Task: estimate the B3LYP-D4/C-PCM result for the second reaction intermediate (IM2) in the aqueous-phase Mo–O scission of the MoO3 model cluster MoO2(OH)-OMoO2OH by H3PO4 (no further explicit waters, etchant at 1 mol/L, a path on which the metal first binds the new group; at this point: with the bond whole and a new group other than water on the metal).
Answer: molybdenum–oxygen separation along the bond to the leaving group 2.609 Å

Q: What does ωB97X-D3(BJ) give for the gas-phase reaction of MoO2I2 with CH3CH(CH3)OH giving MoO2(CH3CH(CH3)O)I and HI?
A: The distance between the newly bonded Mo and O atoms in the first product is 1.84 Å, the Mayer's bond order for the new molybdenum-oxygen bond in the first-listed product is 0.97, the Hirshfeld atomic charge of molybdenum in product 1 is 0.86 e, the distance between the newly bonded H and I atoms in the second product is 1.61 Å and the Mayer bond index for the H-I bond formed in the second product is 0.99.